fluorine-passivated α-Al2O3(0001) with 15.3 fluorine atoms per nm², top Al atom (originally bonded to 3 O and 3 F) carrying 2 OH (the surface has 2 F fewer), surface unit cell of 1.37 nm²; r2SCAN+rVV10; Bader net atomic charge (NAC) of Al 2.61 e; total Bader charge of the ligands -1.69 e; distance the Al atom is displaced outwards 0.05 angstrom; smallest bond length linking the aluminum atom to the surface 1.77 angstrom; remaining surface coordination of the Al atom, ligands excluded 4
atomic hydrogen on the bare InP(110) surface, adsorbate loading of 0.68 per nm²; r2SCAN+rVV10 (remark: this method missed its lab check); binding energy to the surface (negative if bound) -2.08 eV; adsorption energy relative to ½ H2 0.26 eV